{"compound": "C₁₁H₁₅N₅OS₂", "space_group": "P1̄, No. 2", "method": "r²SCAN+rVV10", "field gradient Vzz (O) [×10²¹ V/m²]": -17.8, "field gradient's asymmetry (O)": 0.34, "quadrupole coupling size (O) [MHz]": 11.0, "highest NQR line (O) [MHz]": 3.24}
{"compound": "HfCu₂Cs₂Te₄", "space_group": "C222, No. 21", "method": "r²SCAN+rVV10", "electron density of states mass [m_e]": 0.56, "effective density of conduction states at 300 K [per cm³]": 1e+19, "distance to the next conduction band [eV]": 0.50, "hole mass [m_e]": 1.1, "hole density of states mass [m_e]": 1.2, "effective density of valence states at 300 K [per cm³]": 3.1e+19}
{"compound": "PbO2", "space_group": "I41/amd", "method": "r²SCAN", "mean Bader charge (Pb) [e]": 2.19, "mean Bader charge (O) [e]": -1.09}
{"compound": "InPt₂Sr₆", "space_group": "Immm, No. 71", "method": "r²SCAN", "electrons outside the atoms per formula unit": 0.46}
{"compound": "Bi₄SeS₅", "space_group": "C2/m, No. 12", "method": "r²SCAN+rVV10", "bulk modulus [GPa]": 33}
{"compound": "Th₃MnN₆", "space_group": "Cmc2₁, No. 36", "method": "HSE06", "calculated band gap [eV]": 0.64}
{"compound": "Zn₂Au₄La", "space_group": "I4/mmm, No. 139", "method": "r²SCAN", "reflectance (450 nm) [%]": 57, "reflectance (550 nm) [%]": 57, "reflectance (633 nm) [%]": 61, "reflectance (650 nm) [%]": 62}
{"compound": "Cm2SCl4", "space_group": "C2/c", "method": "HSE06", "calculated least direct gap [eV]": 4.71, "calculated band gap with spin-orbit coupling [eV]": 4.40}
{"compound": "RuLa₂Se", "space_group": "P4mm, No. 99", "method": "r²SCAN+rVV10", "permittivity at 633 nm (ε1)": -0.84, "permittivity at 633 nm (ε2)": 12}
{"compound": "VFeEu₂O₆", "space_group": "P2₁/c, No. 14", "method": "r²SCAN+U", "calculated whole band gap of the insulating spin [eV]": 2.94}
{"compound": "C₈H₈CuN₁₀O₄", "space_group": "P2₁/c, No. 14", "method": "r²SCAN+rVV10", "nearest neighbours (N–H) [Å]": 1.02, "nearest neighbours (C–H) [Å]": 1.08, "nearest neighbours (C–N) [Å]": 1.16, "nearest neighbours (O–N) [Å]": 1.23, "nearest neighbours (Cu–N) [Å]": 1.97}
{"compound": "Nb₂Ta₇", "space_group": "P3̄m1, No. 164", "method": "r²SCAN", "mean Bader basin volume (Ta) [Å³]": 18.4, "mean Bader basin volume (Nb) [Å³]": 16.8}